First-principles data

crystal & space group & theory & result \\
\hline
orthorhombic GaK4CsO4 & Pbca, orthorhombic & DFT (r2SCAN) & avg. Bader vol. (Cs) 33.4 Å3; avg. Bader vol. (K) 20.3 Å3; avg. Bader vol. (Ga) 9.2 Å3; avg. Bader vol. (O) 18.9 Å3 \\
CeAcPa2O8 & I-4m2 & DFT (r2SCAN) & avg. Bader vol. (Ce) 16.7 Å3; avg. Bader vol. (Ac) 19.6 Å3; avg. Bader vol. (Pa) 15.5 Å3; avg. Bader vol. (O) 13.0 Å3 \\